According to r2SCAN+rVV10, C<sub>4</sub>H<sub>5</sub>NO<sub>2</sub>S<sub>2</sub> (P2<sub>1</sub>2<sub>1</sub>2<sub>1</sub>) has an electron density of states mass of 10 m_e, an effective density of conduction states at 300 K of 8.3e+20 per cm³, a distance to the next conduction band of 0.00 eV, a hole mass of 1.8 m_e, a hole density of states mass of 1.9 m_e and an effective density of valence states at 300 K of 6.5e+19 per cm³.
According to r2SCAN+rVV10, Rb<sub>2</sub>TlPuCl<sub>6</sub> (P2<sub>1</sub>/c) has an electron density of states mass of 13 m_e, an effective density of conduction states at 300 K of 1.2e+21 per cm³, a distance to the next conduction band of its spin of 0.00 eV, a distance to the conduction bottom of the other spin of 1.63 eV, a hole density of states mass of 24 m_e and an effective density of valence states at 300 K of 2.9e+21 per cm³.
According to r2SCAN+rVV10, Sr<sub>2</sub>ZnBiN (P2<sub>1</sub>/m) has an electron density of states mass of 2.1 m_e, an effective density of conduction states at 300 K of 7.6e+19 per cm³, a distance to the next conduction band of 0.00 eV, a hole mass of 0.15 m_e, a hole density of states mass of 0.35 m_e and an effective density of valence states at 300 K of 5.2e+18 per cm³.
At the r2SCAN+rVV10 level, Cd<sub>4</sub>BeSe<sub>5</sub> (I-4) shows an electron density of states mass of 0.13 m_e, an effective density of conduction states at 300 K of 1.2e+18 per cm³, a distance to the next conduction band of 2.95 eV, a hole mass of 0.81 m_e, a hole density of states mass of 2.0 m_e and an effective density of valence states at 300 K of 7.1e+19 per cm³.
At the r2SCAN+rVV10 level, KHgI (P4/nmm) shows an electron density of states mass of 0.80 m_e, an effective density of conduction states at 300 K of 1.8e+19 per cm³, a distance to the next conduction band of 0.00 eV, a hole mass of 0.38 m_e, a hole density of states mass of 1.0 m_e and an effective density of valence states at 300 K of 2.5e+19 per cm³.
According to r2SCAN, Re<sub>3</sub>S<sub>4</sub>Cl (P2<sub>1</sub>/c) has an electron density of states mass of 2.8 m_e, an effective density of conduction states at 300 K of 1.2e+20 per cm³, a distance to the next conduction band of 0.03 eV, a hole mass of 6.3 m_e, a hole density of states mass of 9.4 m_e and an effective density of valence states at 300 K of 7.2e+20 per cm³.
At the r2SCAN level, Pb<sub>2</sub>ZnF<sub>6</sub> (P4<sub>2</sub>/ncm) shows an electron density of states mass of 0.78 m_e, an effective density of conduction states at 300 K of 1.7e+19 per cm³, a distance to the next conduction band of 0.20 eV, a hole mass of 1.5 m_e, a hole density of states mass of 3.1 m_e and an effective density of valence states at 300 K of 1.4e+20 per cm³.
According to r2SCAN+rVV10, K<sub>4</sub>Y<sub>3</sub>ScSe<sub>8</sub> (R-3m) has an electron density of states mass of 0.86 m_e, an effective density of conduction states at 300 K of 2e+19 per cm³, a distance to the next conduction band of 0.04 eV, a hole mass of 0.69 m_e, a hole density of states mass of 1.4 m_e and an effective density of valence states at 300 K of 4e+19 per cm³.
At the r2SCAN level, BaEr<sub>2</sub>ZnO<sub>5</sub> (Pnma) shows an electron density of states mass of 0.84 m_e, an effective density of conduction states at 300 K of 1.9e+19 per cm³, a distance to the next conduction band of 0.02 eV, a hole mass of 1.1 m_e, a hole density of states mass of 1.8 m_e and an effective density of valence states at 300 K of 6e+19 per cm³.
According to r2SCAN, TlBi3F10 (Fm-3m) has an electron density of states mass of 3.2 m_e, an effective density of conduction states at 300 K of 1.4e+20 per cm³, a distance to the next conduction band of 0.00 eV, a hole mass of 1.8 m_e, a hole density of states mass of 2.8 m_e and an effective density of valence states at 300 K of 1.2e+20 per cm³.
According to r2SCAN+rVV10, Rb<sub>2</sub>HgBr<sub>3</sub>Cl (Immm) has an electron density of states mass of 0.54 m_e, an effective density of conduction states at 300 K of 1e+19 per cm³, a distance to the next conduction band of 3.14 eV, a hole mass of 0.58 m_e, a hole density of states mass of 1.6 m_e and an effective density of valence states at 300 K of 4.9e+19 per cm³.
At the r2SCAN level, GdTbO<sub>2</sub>S (P3m1) shows an electron density of states mass of 1.3 m_e, an effective density of conduction states at 300 K of 3.9e+19 per cm³, a distance to the next conduction band of its spin of 0.17 eV, a hole mass of 1.2 m_e, a hole density of states mass of 2.9 m_e and an effective density of valence states at 300 K of 1.2e+20 per cm³.
At the r2SCAN+rVV10 level, Cs2CaCdP2 (P-4m2) shows an electron density of states mass of 0.28 m_e, an effective density of conduction states at 300 K of 3.7e+18 per cm³, a distance to the next conduction band of 0.72 eV, a hole mass of 1.8 m_e, a hole density of states mass of 3.6 m_e and an effective density of valence states at 300 K of 1.7e+20 per cm³.
According to r2SCAN, Mg<sub>8</sub>ZnN<sub>6</sub> (P6<sub>3</sub>/mcm) has an electron density of states mass of 0.20 m_e, an effective density of conduction states at 300 K of 2.2e+18 per cm³, a distance to the next conduction band of 1.88 eV, a hole mass of 1.9 m_e, a hole density of states mass of 5.4 m_e and an effective density of valence states at 300 K of 3.1e+20 per cm³.
At the r2SCAN level, RaGa2SiS6 (P1) shows an electron density of states mass of 0.56 m_e, an effective density of conduction states at 300 K of 1.1e+19 per cm³, a distance to the next conduction band of 0.36 eV, a hole mass of 2.2 m_e, a hole density of states mass of 4.4 m_e and an effective density of valence states at 300 K of 2.3e+20 per cm³.
According to r2SCAN+rVV10, Na<sub>3</sub>TaSe<sub>2</sub>S<sub>2</sub> (Fmm2) has an electron density of states mass of 2.3 m_e, an effective density of conduction states at 300 K of 8.8e+19 per cm³, a distance to the next conduction band of 0.02 eV, a hole mass of 0.81 m_e, a hole density of states mass of 0.85 m_e and an effective density of valence states at 300 K of 2e+19 per cm³.